Simulation summary

We ran GGA-PBEsol on a gold dopant on an iridium site (next to 4 Ir, 6 Ta and 2 W) in Ta3WIr4 (space group Pmmm, No. 47) (1/16 substitution) and found that its density of states within about 0.4 eV of the Fermi level is 0.625 states/eV per atom.

We ran r²SCAN on the (11-20) facet of FeCo3Ni4 (space group R3m, No. 160) (4.9-Å-thick slab) and found that its net moment is 1.50 μB/atom.

When a silicon dopant on a germanium site in TiCu2Ge (space group P4/mmm, No. 123) (x_Si = 25%) is calculated with GGA-PBEsol, the density of states within about 0.4 eV of the Fermi level is 0.581 states/eV per atom.

We ran HISS on Nb2Rh2In (space group I4/mmm, No. 139) (remark: doubtful: it relaxed to a cell whose proportions differ from the given one's by over 8%) and found that its volume is 16.7 Å³/atom.

When Zn25Fe2Se27 (space group R3m, No. 160) (two solute atoms far from each other) is calculated with r2SCAN+rVV10, the net spin moment of the cell is 8 μB and the largest spin moment on one atom is 3.444 μB.

We ran HISS on the (100) facet of CuSn2GaO4 (space group C2/m, No. 12) (11.3-Å-thick slab) and found that its electron affinity is 3.02 eV.

When a neutral gallium vacancy defect (site 2 of 3) in La2Ir3AgGa4 (space group P-4m2, No. 115) (30-atom host supercell, chemical potentials taken from the elemental phases) is calculated with r²SCAN, the defect formation energy is 2.10 eV.

We ran GGA-PBEsol on TaMn2Si (space group Fm-3m, No. 225) and found that its net moment is 0.23 μB/atom.